Relaxed structures from a DFT study of interstitial H near the interface of Al2SiO5 on GaN(0001)

They can include metastable forms and reference structures, such as a clean host or a free molecule. Learned potentials proposed many of the starting structures, and made any amorphous part.

A periodic cell (Al30Ga75H5N75O76Si15, charge -1), relaxed in HSE06:
276
Lattice="11.4785 0 0 -0.4415 11.47 0 0.5053 -0.5656 23.5528" pbc="T T T"
N 4.942 6.308 0.007
N 3.575 0.878 0.074
N 0.458 1.671 0.062
N 2.695 3.945 0.088
N 8.075 5.557 0.096
N 10.342 7.855 0.085
N 7.261 8.594 0.074
N 9.355 10.872 0.096
Ga 8.445 0.725 0.505
Ga 5.361 1.479 0.496
Ga 7.565 3.736 0.554
Ga 4.499 4.53 0.585
Ga 1.418 5.289 0.613
Ga 9.889 6.028 0.618
Ga 6.68 6.826 0.644
Ga 3.578 7.597 0.58
Ga 5.873 9.834 0.561
Ga 2.778 10.445 0.638
Ga 2.248 2.168 0.693
Ga 10.683 3.006 0.651
Ga 0.724 8.369 0.686
Ga 8.972 9.062 0.734
Ga -0.357 11.39 0.716
H 2.314 8.773 1.276
N 8.466 0.686 2.492
N 5.4 1.443 2.488
N 7.597 3.734 2.526
N 5.843 9.877 2.537
N 2.288 2.199 2.625
N 10.689 2.978 2.602
N 4.515 4.486 2.563
N 1.43 5.302 2.577
N 9.821 6.03 2.582
N 6.732 6.799 2.603
N 3.662 7.523 2.611
N 2.76 10.646 2.62
N -0.35 11.377 2.642
N 0.507 8.318 2.659
N 8.936 9.095 2.656
Ga 6.709 0.18 3.172
Ga 3.645 0.937 3.209
Ga 0.529 1.696 3.25
Ga 8.911 2.463 3.175
Ga 5.834 3.218 3.163
Ga 2.748 4.003 3.19
Ga 11.149 4.77 3.21
Ga 8.051 5.516 3.185
Ga 4.965 6.264 3.201
Ga 1.885 7.077 3.233
Ga 7.148 8.59 3.207
Ga 4.07 9.332 3.186
Ga 1.001 10.101 3.243
Ga 9.349 10.891 3.226
Ga 10.252 7.807 3.256
N 6.719 0.178 5.142
N 8.924 2.459 5.138
N 5.836 3.223 5.131
N 3.633 0.938 5.178
N 0.537 1.692 5.203
N 2.744 3.988 5.159
N 11.146 4.756 5.165
N 8.05 5.516 5.152
N 4.958 6.274 5.165
N 1.869 7.058 5.194
N 10.253 7.82 5.21
N 7.153 8.589 5.169
N 4.072 9.348 5.162
N 0.984 10.121 5.203
N 9.362 10.886 5.179
Ga 11.571 -0.093 5.83
Ga 8.481 0.685 5.793
Ga 5.393 1.451 5.783
Ga 2.31 2.21 5.811
Ga 10.688 2.974 5.783
Ga 7.597 3.731 5.766
Ga 4.511 4.499 5.777
Ga 1.434 5.27 5.793
Ga 9.817 6.027 5.783
Ga 6.715 6.794 5.775
Ga 3.646 7.56 5.792
Ga 0.551 8.337 5.822
Ga 8.918 9.097 5.801
Ga 5.827 9.862 5.792
Ga 2.754 10.618 5.816
N 8.495 0.684 7.748
N 5.383 1.457 7.736
N 10.695 2.972 7.74
N 7.599 3.728 7.726
N 4.502 4.503 7.735
N 1.435 5.269 7.747
N 9.83 6.03 7.73
N 6.707 6.793 7.73
N 3.646 7.558 7.747
N 11.563 -0.098 7.802
N 2.302 2.201 7.787
N 0.566 8.353 7.785
N 8.926 9.092 7.76
N 5.825 9.865 7.752
N 2.746 10.612 7.79
Ga 6.715 0.191 8.346
Ga 8.051 5.527 8.309
Ga 3.639 0.918 8.407
Ga 0.521 1.693 8.391
Ga 8.935 2.47 8.371
Ga 5.822 3.242 8.363
Ga 2.751 4 8.391
Ga 11.153 4.753 8.355
Ga 4.944 6.276 8.396
Ga 1.888 7.054 8.382
Ga 10.272 7.82 8.358
Ga 7.152 8.577 8.363
Ga 4.067 9.323 8.422
Ga 9.347 10.865 8.425
Ga 0.988 10.133 8.466
N 8.073 5.541 10.237
N 6.709 0.223 10.272
N 8.949 2.487 10.335
N 5.814 3.261 10.312
N 11.167 4.749 10.309
N 1.893 7.049 10.318
N 10.305 7.808 10.299
N 7.138 8.563 10.305
N 3.637 0.912 10.382
N 0.502 1.689 10.359
N 2.739 4 10.362
N 4.938 6.252 10.36
N 4.067 9.293 10.379
N 9.306 10.854 10.408
N 0.975 10.168 10.486
Ga 9.831 6.035 10.846
Ga 5.402 1.463 10.936
Ga 2.286 2.2 10.883
Ga 7.598 3.788 10.851
Ga 6.717 6.771 10.886
Ga 0.58 8.318 10.935
Ga 5.84 9.879 10.895
Ga 11.484 -0.066 11.045
Ga 8.437 0.712 10.96
Ga 10.7 3.002 10.975
Ga 4.497 4.502 11.04
Ga 1.431 5.297 10.953
Ga 8.907 9.012 10.998
Ga 3.635 7.516 11.104
Ga 2.812 10.587 11.107
H 9.015 8.64 12.481
O 6 10.337 12.607
O 2.231 2.092 12.746
O 7.573 3.827 12.7
O 9.795 5.668 12.692
O 6.849 6.403 12.675
O 0.957 8.177 12.745
O 8.341 1.088 12.829
O 5.453 1.82 12.796
O 11.081 0.38 12.9
O 11.105 3.156 12.882
O 4.158 4.158 12.914
O 1.182 5.449 12.855
O 3.558 7.069 12.882
O 3.292 10.443 12.877
Al 7.108 2.264 13.413
Al 0.615 1.777 13.514
Al 11.138 4.83 13.483
Al 8.198 5.428 13.497
Al 3.862 2.238 13.6
Al 2.153 6.644 13.784
Al 9.5 0.194 13.884
O 8.143 10.098 13.992
Si 6.458 10.076 14.089
Si 0.554 8.809 14.174
Al 6.365 7.038 14.278
Si 4.278 4.761 14.443
O 1.338 10.188 14.441
Si 2.868 10.794 14.374
O 10.496 8.883 14.454
O 3.452 0.892 14.636
O 8.137 7.037 14.607
O 5.959 8.644 14.615
O 5.559 5.6 14.831
Al 8.839 8.638 14.833
O 8.767 4.485 14.87
O 7.109 2.405 15.082
O 4.091 3.248 15.13
O 2.953 5.507 15.095
O 1.154 7.527 15.065
O 6.483 -0.291 15.156
O 0.786 1.71 15.185
O 11.2 5.245 15.257
O 9.714 0.766 15.461
O 3.559 10.282 15.83
Si 9.774 4.755 16.024
Al 0.109 6.749 16.431
O 8.622 9.26 16.392
Al 5.623 -0.371 16.645
Al 1.083 0.835 16.579
Si 6.678 2.435 16.58
Al 3.641 2.402 16.746
O 5.312 1.516 16.829
O 10.115 3.366 16.837
O 0.791 10.589 16.875
Al 9.491 1.352 17.019
O 1.774 3.512 16.96
Al 2.787 5.044 16.972
O 9.71 6.108 16.953
O 6.599 3.884 17.223
O 2.707 0.985 17.299
O 1.473 6.186 17.415
O 11.172 8.164 17.36
Al 2.669 10.637 17.383
O 7.775 1.605 17.528
Al 11.714 3.24 17.689
O 4.009 3.878 17.744
O 3.896 6.592 17.686
O 6.725 6.77 17.724
Si 8.159 9.704 17.816
O 6.549 10.141 17.758
O 11.317 1.389 17.874
Si 0.404 9.424 17.956
O 9.38 -0.277 18.217
Al 8.439 6.725 18.23
O 2.033 9.051 18.181
O 4.226 10.8 18.198
Si 5.333 6.882 18.513
Al 2.429 7.321 18.457
Al 5.559 4.075 18.602
O 8.465 8.441 18.787
O 11.315 4.097 19.137
O 4.978 8.298 19.227
Al 5.451 10.042 19.202
O 11.233 10.19 19.178
Al 10.754 0.15 19.255
O 8.841 5.303 19.267
Al 7.544 1.738 19.403
O 9.17 2.539 19.418
O 5.391 5.579 19.536
O 6.192 2.811 19.642
Si 9.771 4.077 19.654
O 7.131 0.086 19.983
O 2.067 6.951 20.052
O 10.673 0.898 20.903
O 5.363 10.014 21.043
O 1.724 -0.362 21.233
O 2.342 4.694 21.248
O 7.672 2.012 21.341
O 1.408 2.561 21.32
O 10.13 3.792 21.276
O 9.406 7.304 21.337
O 6.374 7.488 21.342
O 4.608 2.589 21.42
O 0.244 8.632 21.417
O 2.928 9.065 21.369
O 8.04 9.829 21.355
Si 6.23 2.933 21.532
O 6.661 4.48 21.516
O 0.26 5.997 21.452
Si 2.441 6.317 21.482
O 4.063 6.689 21.466
Si 6.762 10.782 21.477
Al 9.438 2.138 21.557
Al 0.466 4.226 21.587
Al 5.663 5.89 21.551
Al 4.605 8.449 21.557
Al 7.942 8.118 21.734
Al 0.828 0.984 21.761
Al 3.049 3.188 21.796
Si 1.504 9.611 21.795
Si 10.902 7.309 21.879
H 4.02 0.288 22.609
H 8.541 5.011 22.631
H 9.868 10.221 22.633
N 7.181 -0.334 23.243
N 2.307 6.443 23.293
N 9.46 1.932 23.445
N 6.306 2.687 23.429
N 11.681 4.164 23.522
N 4.7 8.756 23.458
N 1.436 9.642 23.538

A periodic cell (Al60Ga150H9N150O152Si30, charge +1), relaxed in HSE06:
551
Lattice="11.037 11.47 0 -11.92 11.47 0 0.5053 -0.5656 23.5528" pbc="T T T"
N -4.226 8.574 0.044
N 7.25 8.626 0.025
N -10.458 10.141 0.038
N -8.318 12.392 0.041
N 3.145 12.409 0.046
N -3.831 17.018 0.048
N 0.478 1.665 0.062
N 2.695 3.953 0.099
N -3.393 5.543 0.086
N -1.183 7.836 0.07
N 0.995 10.139 0.062
N -2.086 10.865 0.086
N 9.393 10.88 0.073
N 0.03 13.14 0.068
N 2.262 15.44 0.102
N -1.624 19.325 0.07
N 4.949 6.297 0.394
Ga -7.823 7.543 0.528
Ga -3.441 12.196 0.497
Ga 8.025 12.203 0.491
Ga -6.515 12.937 0.491
Ga 4.946 12.968 0.508
Ga -4.348 15.195 0.537
Ga -0.785 3.003 0.649
Ga -1.602 6 0.631
Ga -4.775 6.809 0.638
Ga 3.545 7.609 0.568
Ga -5.595 9.827 0.556
Ga 5.866 9.85 0.586
Ga -8.637 10.556 0.595
Ga 2.802 10.594 0.633
Ga 7.139 15.197 0.552
Ga -7.441 15.895 0.636
Ga 4.076 15.984 0.591
Ga 0.994 16.778 0.645
Ga -2.026 17.482 0.621
Ga -5.124 18.331 0.62
Ga 1.427 5.295 0.651
Ga 0.576 8.338 0.681
Ga -2.537 9.075 0.725
Ga -11.794 11.379 0.715
Ga -0.333 11.389 0.73
Ga -9.671 13.645 0.704
Ga 1.8 13.676 0.705
Ga -1.23 14.477 0.653
Ga 0.162 19.811 0.663
Ga -2.965 20.568 0.721
H 4.936 6.357 1.397
N -3.874 3.738 2.519
N -7.852 7.567 2.526
N -5.617 9.878 2.522
N 5.854 9.88 2.542
N -3.439 12.163 2.479
N 8.034 12.16 2.475
N -6.51 12.911 2.477
N 4.959 12.915 2.486
N -4.318 15.215 2.51
N -0.783 2.98 2.593
N 1.435 5.296 2.598
N -1.647 6.039 2.58
N -4.749 6.805 2.59
N 3.614 7.571 2.586
N 0.565 8.335 2.607
N -2.525 9.099 2.64
N -8.708 10.617 2.554
N 2.759 10.625 2.58
N -11.816 11.378 2.631
N -0.341 11.382 2.644
N -9.621 13.66 2.625
N 1.853 13.667 2.625
N -1.227 14.455 2.596
N -7.41 15.963 2.613
N 4.075 15.969 2.558
N 0.993 16.771 2.591
N -2.091 17.513 2.571
N -5.185 18.284 2.602
N 0.128 19.808 2.592
N -2.969 20.573 2.635
Ga -2.563 2.467 3.176
Ga 2.747 3.99 3.228
Ga -0.332 4.765 3.224
Ga -3.429 5.521 3.191
Ga -6.528 6.29 3.175
Ga -1.204 7.817 3.244
Ga -4.315 8.59 3.209
Ga 7.167 8.597 3.225
Ga -7.384 9.341 3.177
Ga 4.084 9.351 3.207
Ga -10.463 10.118 3.238
Ga -2.124 10.898 3.229
Ga 9.357 10.902 3.224
Ga -5.193 11.653 3.169
Ga 6.281 11.662 3.177
Ga -8.263 12.392 3.2
Ga 3.207 12.406 3.213
Ga -3.006 13.942 3.175
Ga -6.075 14.688 3.18
Ga 5.398 14.7 3.168
Ga 2.315 15.472 3.203
Ga -0.77 16.241 3.218
Ga -3.866 16.994 3.195
Ga 1.454 18.539 3.234
Ga -1.639 19.291 3.233
Ga 0.532 1.699 3.254
Ga 4.955 6.288 3.302
Ga 1.88 7.064 3.265
Ga 1.003 10.12 3.255
Ga 0.089 13.175 3.259
N -2.551 2.463 5.13
N -3.428 5.524 5.145
N -6.528 6.292 5.133
N -7.399 9.352 5.14
N -5.193 11.65 5.13
N 6.283 11.654 5.136
N -2.993 13.935 5.131
N -6.078 14.698 5.136
N 5.396 14.701 5.125
N -3.867 16.995 5.15
N 0.541 1.695 5.196
N 2.743 3.989 5.177
N -0.332 4.759 5.166
N 4.953 6.293 5.204
N 1.869 7.063 5.202
N -1.208 7.83 5.186
N -4.317 8.593 5.159
N 7.162 8.597 5.171
N 4.077 9.356 5.164
N -10.483 10.124 5.183
N 0.992 10.122 5.196
N -2.111 10.891 5.173
N 9.369 10.893 5.168
N -8.282 12.401 5.157
N 3.194 12.405 5.165
N 0.1 13.167 5.2
N 2.306 15.462 5.157
N -0.772 16.232 5.161
N 1.434 18.537 5.178
N -1.648 19.302 5.177
Ga 0.099 -0.09 5.829
Ga 2.313 2.203 5.817
Ga -0.79 2.976 5.79
Ga -3.878 3.736 5.768
Ga 4.512 4.493 5.799
Ga 1.43 5.271 5.812
Ga -1.66 6.037 5.782
Ga -4.767 6.801 5.77
Ga 6.73 6.806 5.797
Ga -7.829 7.571 5.797
Ga 3.635 7.581 5.828
Ga 0.553 8.345 5.841
Ga -2.553 9.101 5.801
Ga 8.933 9.104 5.8
Ga -5.643 9.866 5.791
Ga 5.835 9.872 5.803
Ga -8.715 10.618 5.819
Ga 2.757 10.626 5.833
Ga -0.345 11.383 5.836
Ga -3.434 12.161 5.795
Ga 8.045 12.161 5.796
Ga -6.52 12.919 5.782
Ga 4.955 12.928 5.784
Ga 1.872 13.684 5.816
Ga -1.23 14.45 5.789
Ga -4.315 15.206 5.776
Ga 4.074 15.982 5.773
Ga 0.996 16.746 5.794
Ga -2.095 17.509 5.78
Ga 0.12 19.814 5.824
N -0.784 2.977 7.737
N -3.878 3.733 7.719
N 4.503 4.509 7.741
N -1.649 6.04 7.722
N -4.774 6.801 7.721
N 6.709 6.8 7.736
N -7.832 7.568 7.741
N 8.932 9.096 7.75
N -5.651 9.87 7.744
N -3.424 12.16 7.743
N 8.054 12.159 7.743
N -6.535 12.93 7.728
N 4.941 12.933 7.729
N -1.223 14.449 7.737
N -4.317 15.205 7.725
N 4.063 15.983 7.723
N 0.996 16.748 7.739
N -2.088 17.511 7.721
N 0.088 -0.095 7.791
N 2.304 2.202 7.781
N 1.433 5.277 7.753
N 3.641 7.568 7.763
N 0.564 8.361 7.789
N -2.551 9.096 7.753
N 5.826 9.871 7.753
N -8.729 10.615 7.783
N 2.745 10.618 7.793
N -0.353 11.376 7.797
N 1.864 13.676 7.781
N 0.126 19.83 7.775
Ga -3.43 5.534 8.306
Ga -5.202 11.664 8.349
Ga -3.865 17.003 8.314
Ga 0.521 1.697 8.39
Ga -2.545 2.475 8.373
Ga 2.748 4.003 8.394
Ga -0.332 4.759 8.358
Ga -6.535 6.283 8.397
Ga 4.944 6.283 8.406
Ga 1.882 7.061 8.401
Ga -1.209 7.825 8.367
Ga -4.326 8.583 8.368
Ga 7.157 8.585 8.368
Ga -7.406 9.33 8.429
Ga 4.068 9.334 8.437
Ga -2.13 10.87 8.423
Ga 9.349 10.871 8.422
Ga 6.275 11.669 8.35
Ga -8.278 12.393 8.405
Ga 3.199 12.397 8.412
Ga 0.082 13.169 8.393
Ga -2.982 13.944 8.374
Ga -6.095 14.714 8.364
Ga 5.38 14.72 8.362
Ga 2.312 15.477 8.388
Ga -0.766 16.231 8.353
Ga 1.449 18.531 8.384
Ga -1.644 19.297 8.363
Ga -10.488 10.138 8.465
Ga 0.987 10.14 8.479
N -3.41 5.545 10.231
N -3.848 17.017 10.237
N -2.534 2.491 10.333
N -0.319 4.754 10.305
N 1.885 7.057 10.33
N -1.177 7.81 10.303
N -4.339 8.573 10.311
N 7.142 8.568 10.304
N -5.21 11.695 10.273
N 6.266 11.697 10.273
N -2.971 13.962 10.332
N -6.105 14.734 10.306
N 5.37 14.735 10.307
N -0.753 16.225 10.302
N 1.452 18.528 10.315
N -1.613 19.284 10.299
N 0.5 1.693 10.353
N 2.733 4.006 10.357
N 4.936 6.262 10.361
N -7.408 9.302 10.383
N 4.065 9.302 10.386
N -2.171 10.861 10.397
N 9.305 10.86 10.398
N -8.282 12.39 10.372
N 3.195 12.389 10.38
N 0.061 13.162 10.355
N 2.296 15.475 10.355
N 4.494 17.729 10.354
N -10.504 10.172 10.478
N 0.973 10.17 10.493
Ga -1.655 6.038 10.849
Ga -4.323 15.262 10.85
Ga -2.088 17.509 10.845
Ga 2.284 2.204 10.877
Ga -3.885 3.793 10.852
Ga -4.764 6.777 10.882
Ga 6.716 6.778 10.889
Ga -5.637 9.888 10.917
Ga 5.842 9.883 10.895
Ga -6.517 12.938 10.934
Ga 4.959 12.939 10.938
Ga 1.843 13.676 10.885
Ga 0.991 16.773 10.946
Ga 0.14 19.794 10.94
Ga -0.783 3.006 10.97
Ga 4.495 4.507 11.026
Ga 1.423 5.3 10.954
Ga 0.572 8.324 10.954
Ga -2.568 9.023 11.002
Ga 8.909 9.021 10.998
Ga -0.44 11.408 11.046
Ga 11.039 11.407 11.037
Ga -3.479 12.187 10.958
Ga 7.995 12.187 10.96
Ga -1.219 14.476 10.97
Ga 4.054 15.977 11.036
Ga -7.843 7.522 11.105
Ga 3.632 7.523 11.108
Ga -8.67 10.599 11.097
Ga 2.81 10.598 11.114
H -2.426 8.695 12.492
H -2.895 20.142 12.485
O 5.994 10.316 12.611
O -5.495 10.36 12.633
O 2.23 2.085 12.739
O -3.915 3.825 12.7
O -1.7 5.668 12.693
O -4.642 6.401 12.666
O 1.787 13.553 12.747
O -4.354 15.298 12.697
O -2.128 17.135 12.687
O -5.081 17.876 12.676
O 1.156 5.463 12.848
O 0.919 8.184 12.776
O -3.578 12.552 12.826
O 7.895 12.554 12.83
O -6.468 13.296 12.793
O 5.007 13.29 12.8
O 0.739 16.934 12.844
O 0.52 19.663 12.752
O -0.406 0.379 12.887
O -0.38 3.159 12.876
O 4.151 4.165 12.888
O 3.534 7.083 12.883
O -8.203 10.501 12.87
O 3.278 10.481 12.886
O -0.848 11.843 12.897
O -0.812 14.626 12.873
O 3.709 15.63 12.903
O 3.115 18.55 12.883
Al -4.808 13.733 13.405
Al 6.662 13.731 13.418
Al 0.606 1.776 13.496
Al -0.356 4.832 13.482
Al -3.297 5.428 13.496
Al 0.165 13.24 13.51
Al -0.776 16.301 13.466
Al -3.727 16.904 13.487
Al -8.058 13.722 13.582
Al 3.417 13.712 13.598
Al 2.109 6.679 13.766
Al 1.702 18.13 13.779
Al -2.429 11.651 13.886
Al 9.055 11.655 13.877
O -3.354 10.087 14.016
O 8.13 10.098 14.014
Si -5.037 10.068 14.111
Si 6.445 10.073 14.096
Si 0.525 8.83 14.208
Si 0.105 20.297 14.179
Al -5.134 7.037 14.264
Al 6.364 7.044 14.283
Si 4.253 4.783 14.409
O -10.154 10.215 14.441
O 1.319 10.209 14.448
Si -8.629 10.829 14.366
Si 2.851 10.815 14.383
Si 3.825 16.237 14.431
O -1.005 8.896 14.535
O -1.43 20.376 14.461
O -3.363 7.035 14.605
O -5.554 8.635 14.612
O 5.954 8.646 14.643
O -3.78 18.512 14.596
O -8.462 12.396 14.662
O 3.002 12.384 14.669
O 5.523 5.622 14.826
Al 8.835 8.64 14.838
O 5.107 17.07 14.828
O -2.735 4.485 14.872
Al -2.672 8.633 14.871
O -3.195 15.954 14.868
O 2.908 5.502 15.05
O 1.134 7.545 15.091
O 6.018 11.191 15.144
O -4.796 13.809 15.082
O 6.679 13.871 15.092
O -7.84 14.739 15.105
O 3.648 14.728 15.123
O 2.496 16.978 15.081
O 0.697 19.01 15.073
O 0.77 1.692 15.166
O -5.433 11.146 15.217
O 0.317 13.157 15.181
O -0.733 16.704 15.238
O -0.298 5.246 15.26
O -2.224 12.204 15.472
O 9.28 12.208 15.462
O -7.949 10.295 15.819
O 3.54 10.285 15.833
Si -1.725 4.757 16.02
Si -2.161 16.212 15.997
Al 0.077 6.762 16.44
O -2.972 9.197 16.441
O 8.644 9.216 16.424
Al -0.347 18.208 16.425
Al 1.03 0.8 16.553
Al -6.37 11.128 16.645
Al 5.158 11.103 16.631
Al 0.608 12.281 16.574
Si -5.248 13.88 16.568
Si 6.223 13.905 16.58
Al 3.169 13.842 16.708
Al -8.341 13.852 16.675
O -1.393 3.363 16.838
O -6.636 12.99 16.837
O 4.862 12.981 16.828
O -1.83 14.826 16.812
O 1.737 3.489 16.896
Al 2.724 5.024 16.875
O -10.744 10.556 16.877
O 0.757 10.567 16.887
O 1.312 14.963 16.908
Al 2.322 16.482 16.943
O -2.211 17.568 16.927
O -1.789 6.111 16.951
Al -2.453 12.803 17.022
Al 9.037 12.829 16.998
O 6.124 15.346 17.241
O -5.346 15.351 17.162
O -9.26 12.432 17.277
O 2.234 12.438 17.3
O 1.455 6.169 17.405
O -0.322 8.147 17.433
Al -8.874 10.616 17.354
Al 2.651 10.636 17.386
O 1.019 17.637 17.406
O -0.779 19.592 17.41
O 3.89 6.664 17.516
O 6.763 6.819 17.53
O 7.336 13.092 17.54
O -4.158 13.106 17.576
Al -0.225 14.707 17.643
Al 0.217 3.229 17.661
O 3.946 3.886 17.688
O 6.544 10.168 17.732
O 3.436 18.001 17.662
O -4.781 6.757 17.785
Si 8.142 9.708 17.819
O 3.524 15.3 17.75
O -0.187 1.382 17.864
Si -3.338 9.686 17.88
O -4.943 10.15 17.913
O -0.625 12.86 17.872
Si 0.392 9.425 17.993
Si -0.067 20.865 17.973
Al -3.048 6.721 18.236
Si 5.346 6.978 18.245
O 2.026 9.051 18.197
O -7.314 10.756 18.183
O 4.211 10.806 18.199
O -2.53 11.166 18.208
O 8.924 11.188 18.233
Al -3.466 18.228 18.152
O 1.568 20.495 18.165
Al 2.439 7.319 18.39
Al 1.978 18.765 18.437
Si -6.195 6.794 18.521
Al -6.421 15.536 18.487
Al 5.064 15.479 18.608
O -3.013 8.418 18.846
O 8.407 8.444 18.817
O -0.156 4.094 19.116
O 5.034 8.306 19.106
Al -6.173 9.865 19.14
O -0.591 15.641 19.059
Al 5.453 10.061 19.184
O -0.223 10.215 19.225
Al 10.312 11.614 19.245
O -0.682 21.652 19.206
O -2.634 5.301 19.269
O 5.399 5.658 19.302
O -6.635 8.181 19.27
Al -1.179 11.631 19.257
O -3.097 16.823 19.263
Al 7.101 13.189 19.396
O -2.699 14.075 19.414
O -2.313 2.544 19.481
Al -4.352 13.378 19.451
O -5.778 14.391 19.646
Si -2.11 15.62 19.621
O 4.885 16.981 19.564
Si -1.694 4.087 19.65
O 5.749 14.253 19.661
O 2.2 6.915 20.005
O 6.634 11.541 19.968
O 1.659 18.444 20.057
O -4.459 11.807 20.239
O -0.782 0.903 20.893
O -6.001 10.023 20.934
O -1.225 12.409 20.898
Al 5.601 6.025 21.018
O 5.349 9.993 21.059
O -1.721 15.338 21.248
O 1.422 2.574 21.325
O -1.308 3.829 21.278
O 2.381 4.713 21.332
O -2.048 7.22 21.316
O -5.112 7.469 21.323
O 6.363 7.54 21.317
O -8.488 9.116 21.349
O 8.046 9.873 21.343
O -10.171 11.107 21.302
O 1.309 11.101 21.331
O 0.991 14.049 21.331
O 1.908 16.2 21.325
O -2.494 18.795 21.308
O 2.913 9.018 21.394
O -3.37 9.766 21.377
O 7.229 13.428 21.354
O -7.338 13.928 21.437
O -4.207 13.931 21.356
O 4.175 14.074 21.439
Al -2.03 2.154 21.519
Al -5.818 5.856 21.523
O 0.412 6.057 21.484
Si 2.4 6.347 21.493
Al -6.832 8.445 21.53
O 0.241 8.646 21.462
Si -4.605 10.775 21.464
Si 6.746 10.797 21.473
Al -2.462 13.685 21.52
Si 5.805 14.391 21.524
O 6.256 15.935 21.506
O -0.1 17.517 21.496
Si 1.98 17.829 21.505
O 3.616 18.165 21.53
O -0.156 20.118 21.459
Al 0.497 4.225 21.603
O 4.077 6.691 21.582
Al 4.583 8.481 21.646
Si -5.775 14.478 21.554
Al 0.059 15.717 21.613
Al -3.517 8.064 21.696
Al 7.958 8.159 21.672
O -5.7 16.079 21.66
Al 0.834 0.993 21.759
Al 3.068 3.173 21.805
Si -9.917 9.609 21.816
Si 1.514 9.598 21.844
Al 0.392 12.472 21.763
Al 2.622 14.677 21.811
Si -0.569 7.305 21.875
Si -1.009 18.802 21.87
H -2.926 4.995 22.62
H -1.587 10.217 22.622
H 9.903 10.239 22.609
H -7.863 11.849 22.575
H 3.594 11.844 22.581
H -3.322 16.478 22.583
N -4.708 11.111 23.239
N 6.73 11.121 23.252
N -2 1.936 23.421
N 2.31 6.53 23.386
N -2.446 13.408 23.419
N -5.621 14.155 23.443
N 5.883 14.157 23.428
N 1.888 18.002 23.381
N 0.226 4.177 23.527
N -5.994 5.711 23.537
N -6.815 8.753 23.478
N 4.627 8.771 23.544
N -0.215 15.648 23.533
